Calculated properties

Within PBEsol ΔSCF on HSE06 geometries, a C atom (bonded to 1 H at 1.10 Å and 3 Si at 1.92 to 2.15 Å; 2.2 Å from the defect's centre; 0.9 Å into the amorphous SiO2 from the interface at the Si face (0001) of 4H-SiC) at an O vacancy (charge +2; 2.0 Å into the amorphous SiO2 from the interface at the Si face (0001) of 4H-SiC) in a stack of nitrided SiO₂ on the 4H-SiC{0001} faces (remark: atoms' shifts narrowly missed their lab check; one small model of the interface; atoms move off their sites; includes this model's interface dipole) is found to have a C 1s binding energy minus its average over interior sites of the 4H-SiC without the defect of 1.24 eV, an initial-state component of the C 1s binding-energy shift, referenced to the average peak position inside pristine 4H-SiC of 1.36 eV and a screening contribution to the C 1s binding-energy shift, referenced to the average peak position inside the 4H-SiC without the defect of -0.12 eV.
Within r2SCAN ΔSCF on r2SCAN+rVV10 geometries, a C atom (bonded to 2 H, O and C; one of 4 alike) of intact adsorbed Si(OEt)4 on bare CoSi2(111), ending in a Si-Co-Si trilayer (coverage 0.91 per nm²) (remark: not checked against measurements) is found to have a core-level C 1s binding-energy shift (relative to C bonded to 2 H, O and C in gaseous Si(OEt)4, after adding the adsorbate-free surface's work function) of -0.30 eV, an initial-state part of the C 1s shift (relative to C bonded to 2 H, O and C in gaseous Si(OEt)4, after adding the adsorbate-free surface's work function) of 1.99 eV and a final-state (screening) part of the C 1s shift (relative to C bonded to 2 H, O and C in gaseous Si(OEt)4, after adding the adsorbate-free surface's work function) of -2.29 eV.
Within PBEsol ΔSCF on r2SCAN+rVV10 geometries, a C atom (bonded to 3 H and C; one of 3 alike) of intact adsorbed AlEt3 on Si(100)-(2×1) slab with one OH at the same end of every dimer in a row and one H at the opposite end (surface concentration Γ = 0.85 nm⁻²) (remark: not checked against measurements) is found to have an E_B(C 1s) − E_B(C 1s of C bonded to 3 H and C in gaseous AlEt3) of -1.78 eV.
A Si vacancy defect (v(Si)) in 4H-SiC (space group P6₃mc) (4H polytype, charge -4, on the Si site with 4 C at 1.88 to 1.89 Å, atom: C with 3 Si at 1.77 Å, 2.1 Å from the defect) was studied in PBEsol ΔSCF on r2SCAN geometries (remark: such values missed their lab check), where its carbon 1s core-electron binding energy minus its value at the same site in the defect-free lattice equals -3.26 eV and its C 1s core-level binding energy shift relative to the average over C sites in the perfect crystal equals -3.29 eV.
Within r2SCAN ΔSCF on r2SCAN+rVV10 geometries, a C atom (in C4F3; bonded to F and C, and to 3 W of the surface) of reacted hexafluorobutadiene (split into 3 × F (on W) and C4F3 (on W)) on bare W(110) (coverage 0.88 per nm²) (remark: not checked against measurements; other products may be lower) is found to have a C 1s core-level shift relative to C bonded to 2 F and one C in gas-phase C₄F₆ after adding the work function of the adsorbate-free surface of -5.51 eV, a carbon 1s binding energy shift excluding final-state relaxation (measured from C with 2 F and one C as bonded neighbours in C₄F₆ vapour, aligned to the vacuum level by adding the adsorbate-free work function) of -1.78 eV and a final-state relaxation component of the C 1s chemical shift referenced to C bonded to 2 F and C in the free C₄F₆ molecule after adding the work function of the surface without the adsorbate of -3.73 eV.
Within PBEsol ΔSCF on r2SCAN+rVV10 geometries, a C atom (bonded to H, C and N, and to Rh of the surface; one of 2 alike) of intact adsorbed pyrrole on adsorbate-free Rh (111) facet (surface concentration Γ = 1.01 nm⁻²) (remark: not checked against measurements) is found to have a core-level C 1s binding-energy shift (relative to C bonded to H, N and C in gaseous pyrrole, after adding the adsorbate-free surface's work function) of -0.17 eV.
Within r2SCAN ΔSCF on r2SCAN+rVV10 geometries, a C atom (bonded to 3 H and C; one of 3 alike) of intact adsorbed tBuCOOH on adsorbate-free Mo (110) facet (surface concentration Γ = 0.89 nm⁻²) (remark: not checked against measurements) is found to have a core-level C 1s binding-energy shift (relative to C bonded to 3 H and C in gaseous tBuCOOH, after adding the adsorbate-free surface's work function) of -1.27 eV, an initial-state part of the C 1s shift (relative to C bonded to 3 H and C in gaseous tBuCOOH, after adding the adsorbate-free surface's work function) of 0.90 eV and a final-state (screening) part of the C 1s shift (relative to C bonded to 3 H and C in gaseous tBuCOOH, after adding the adsorbate-free surface's work function) of -2.17 eV.
A C atom (in C9H15Pt; bonded to H, 2 C and Pt, and to Ru of the surface; C-C 1.46 to 1.48 Å, C-Pt 2.42 Å, C-surface Ru 2.24 Å; one of 2 alike) of the adsorbed product of the step Pt(MeCp)Me3 → C9H15Pt* + H* (Pt(MeCp)Me3 dissociates at a C-H bond of the ring's methyl) on adsorbate-free Ru (0001) facet (surface concentration Γ = 0.99 nm⁻²) was studied in r2SCAN ΔSCF on r2SCAN+rVV10 geometries (remark: not checked against measurements; the product may have lower forms), where its core-level C 1s binding-energy shift (relative to C bonded to H, 2 C and Pt in gaseous Pt(MeCp)Me3, 1.43, 1.43 and 2.33 Å from its heavy neighbours, after adding the adsorbate-free surface's work function) equals -0.28 eV, its initial-state part of the C 1s shift (relative to C bonded to H, 2 C and Pt in gaseous Pt(MeCp)Me3, 1.43, 1.43 and 2.33 Å from its heavy neighbours, after adding the adsorbate-free surface's work function) equals 1.95 eV and its final-state (screening) part of the C 1s shift (relative to C bonded to H, 2 C and Pt in gaseous Pt(MeCp)Me3, 1.43, 1.43 and 2.33 Å from its heavy neighbours, after adding the adsorbate-free surface's work function) equals -2.23 eV.
Within r2SCAN ΔSCF on r2SCAN+rVV10 geometries, a C atom (in CH3O3S; bonded to 3 H and S) of the adsorbed product of the step OH* + MeSO3H → O3SMe* + H2O on α-cristobalite SiO2(101) with 4.9 single silanols per nm² (coverage 0.61 per nm²) (remark: not checked against measurements; the product may have lower forms) is found to have a C 1s core-level shift (CLS) referenced to C with 3 H and one S as bonded neighbors in the free methanesulfonic acid molecule of -0.35 eV, an initial-state part of the C 1s shift (relative to C bonded to 3 H and S in gaseous MeSO3H) of 0.34 eV and a final-state (screening) part of the C 1s shift (relative to C bonded to 3 H and S in gaseous MeSO3H) of -0.69 eV.
A C atom (in a molecule with no bond to the surface; bonded to 3 H and Si; C-Si 1.84 Å) of intact adsorbed SiMe3Cl on a-Al₂O₃ with OH coverage of 7.2 nm⁻² (surface concentration Γ = 0.90 nm⁻²) was studied in PBEsol ΔSCF on r2SCAN+rVV10 geometries (remark: not checked against measurements; one small patch, and a learned potential made the glass; the surface is metastable, as it has a lower form; at best metastable, as a reacted form is lower), where its ΔE_B(C 1s) relative to C bound to one Si and 3 H in gaseous (CH3)3SiCl equals -1.67 eV.
A C atom (bonded to 2 H, O and C; one of 4 alike) of intact adsorbed Si(OEt)4 on adsorbate-free Ir (111) facet (surface concentration Γ = 0.98 nm⁻²) was studied in PBEsol ΔSCF on r2SCAN+rVV10 geometries (remark: not checked against measurements), where its core-level C 1s binding-energy shift (relative to C bonded to 2 H, O and C in gaseous Si(OEt)4, after adding the adsorbate-free surface's work function) equals -0.35 eV.
Se on C's site in C (space group Fd-3m) (charge 0, atom: C with 4 C at 1.53 to 1.55 Å, 2.7 Å from the defect) was studied in r2SCAN ΔSCF (remark: such values missed their lab check), where its change in carbon 1s binding energy from its perfect-crystal value equals 0.29 eV, its initial-state contribution to the C 1s core-level shift relative to the perfect crystal equals 0.35 eV and its screening contribution to the C 1s binding-energy shift with respect to the pristine crystal equals -0.06 eV.
A C atom (in C5H16NSi2; bonded to 3 H and Si; one of 5 alike) of reacted SiMe3(NHSiMe3) (split into C5H16NSi2 (on Ru) and CH3 (on Ru)) on bare RuAl(110) surface (surface concentration Γ = 1.00 nm⁻²) was studied in PBEsol ΔSCF on r2SCAN+rVV10 geometries (remark: not checked against measurements; other products may be lower), where its core-level C 1s binding-energy shift (relative to C bonded to 3 H and Si in gaseous SiMe3(NHSiMe3), after adding the adsorbate-free surface's work function) equals -0.64 eV.
Within PBEsol ΔSCF on r2SCAN+rVV10 geometries, a C atom (bonded to H and 2 C; one of 3 alike) of intact adsorbed pyridine on a-HfO₂ with OH coverage of 6.7 nm⁻² (surface concentration Γ = 0.84 nm⁻²) (remark: not checked against measurements; one small patch, and a learned potential made the glass) is found to have a core-level C 1s binding-energy shift (relative to C bonded to H and 2 C in gaseous pyridine, 1.39 and 1.39 Å from its heavy neighbours) of -0.84 eV.
Within HSE06 ΔSCF on r2SCAN+rVV10 geometries, a C atom (in C2H8NSi; bonded to 3 H and N; C-N 1.50 Å) of reacted SiH3(NMe2) (split into C2H8NSi (on O and Zn) and H (on Ga)) on bare a-InGaZnO₄ (surface concentration Γ = 0.86 nm⁻²) (remark: not checked against measurements; one small patch, and a learned potential made the glass; other products may be lower) is found to have a core-level C 1s binding-energy shift (relative to C bonded to 3 H and N in gaseous SiH3(NMe2)) of 0.37 eV.
A C atom (in C2H6Ga; bonded to 3 H and Ga; one of 2 alike) of reacted GaMe3 (split into C2H6Ga (on As) and CH3 (on Ga)) on bare GaAs(110) surface (surface concentration Γ = 0.74 nm⁻²) was studied in HSE06 ΔSCF on r2SCAN+rVV10 geometries (remark: not checked against measurements; other products may be lower), where its C 1s XPS chemical shift vs. gas-phase Ga(CH3)3 (C bonded to 3 H and Ga) equals -0.80 eV.
A C atom (bonded to 3 H and C; one of 8 alike) of intact adsorbed Hf(OiPr)4 on (0001) surface of β-Si₃N₄ with NH₂ and NH coverages of 6.0 and 6.0 nm⁻² (surface concentration Γ = 0.67 nm⁻²) was studied in PBEsol ΔSCF on r2SCAN+rVV10 geometries (remark: not checked against measurements), where its core-level C 1s binding-energy shift (relative to C bonded to 3 H and C in gaseous Hf(OiPr)4) equals -0.97 eV.